[r2SCAN on HSE06 geometries] wurtzite AlN in P63mc, Be on Al's site next to Li on Al's site, charge -1, spin 1, about C1 symmetry, nucleus: Al with 4 N at 1.88 to 1.89 Å, 1.89 Å from the atom with the most spin (remark: the isotropic part lacks core polarization): isotropic component of the aluminum-27 hyperfine interaction = -15.2 MHz, ²⁷Al anisotropic hyperfine constant b (A∥ = a + 2b) = 0.48 MHz
[HSE06] O vacancy with added H near the Al2O3/4H-SiC(0001) interface, depth 0.8 Å from interface 1 into amorphous Al2O3, 4H-SiC Si face (0001) (remark: one site in one model): spin-only total magnetic moment of the supercell, charge state -1 = 0.00 μ_B, shortest bond length of the H atom, to Si, charge state -1 = 1.491 Å, net atomic charge on the H atom from IAO population analysis, charge state -1 = -0.13 e
[r2SCAN] extra O atom at an interstitial site near the amorphous ZrO2/amorphous Al2O3 interface, located 4.3 Å inside the amorphous ZrO2 layer from interface 1, coordinated by 1 O + 2 Zr at charge +2 and by 3 Zr at charge -2 (remark: one site in one model; includes a wider rearrangement of the stack; the defect moves or rebonds away from this site; its depth differs with its charge; the same calculation in HSE06 missed its lab check): U_eff (q = +1) = -0.07 eV
[rev-vdW-DF2] formation of CH3CHI* and H* from CH3CH2I* on the Ir(111) slab with Cp preadsorbed at a surface density of 1.9 nm⁻², lateral cell area: 1.61 nm² (remark: this method missed its lab check on clean surfaces' barriers; the layer has a lower arrangement that the search missed; the clean surface's cell may differ in width; further bonds break past the saddle): difference in gas-referenced transition-state energy between the covered and clean surfaces (covered − clean) = 0.46 eV
[HSE06//r2SCAN+rVV10] clean In0.5Ga0.5As(110) surface after uptake of 4.1 Cl atoms/nm², removal of one surface atom as InCl3(g), A = 1.46 nm² per surface cell (remark: not checked against measurements; a rebuilt layer, which a real surface needn't reach; an upper bound; the alloy is an ordered stand-in): ΔE_removal at the most favorable site found, with any ligands drawn from the surface = 2.52 eV
[DD-PBE0 on HSE06 geometries] InGaZnO4 in P2/m, W on In's site next to Zn on Ga's site, Ga and Zn ordered in rows, charge +1, spin 1/2, on the In site with 6 O at a mean 2.19 Å, about C1 symmetry, nucleus: Zn with 5 O at 1.96 to 2.25 Å, part of the defect, 3.68 Å from the atom with the most spin (remark: the isotropic part lacks core polarization): isotropic hyperfine coupling constant of ⁶⁷Zn = 1.18 MHz, ⁶⁷Zn anisotropic hyperfine constant b (A∥ = a + 2b) = 0.07 MHz
[optB88-vdW//rev-vdW-DF2] reaction AlH3(N(CH3)3)* → AlH3* + N(CH3)3* on Al-terminated RuAl(100) precovered with 7.4 CO per nm², lateral cell area: 1.07 nm² (remark: the same calculation in rev-vdW-DF2 missed its lab check on clean surfaces' barriers; only an estimate, as no saddle converged): reaction barrier measured from the adsorbed reactant = 1.35 eV, transition-state level on the energy profile, with the gas-phase reactant as zero = -1.20 eV, difference in gas-referenced transition-state energy between the covered and clean surfaces (covered − clean) = 0.13 eV
[r2SCAN+rVV10] amorphous SiO2 with an areal fluorine density of 4.1 atoms/nm², etch step (*O)3SiF + CF4(g) → (*O)2SiF2 + *OCF3 (CF4 breaking the Si-O back bond), attack on the 1.64 Å bond of the Si with pre-reaction bonds to F (1.56 Å) and O (1.61, 1.62, 1.64 Å), in a cell of 1.45 nm² (remark: not checked against measurements; one patch of a glass that a learned potential made; one site of one small amorphous model; the surface is metastable, as it has a lower form): energy change on adsorption of the intact reactant (negative if bound) = -0.33 eV, reaction energy from separated reactants to product = -1.40 eV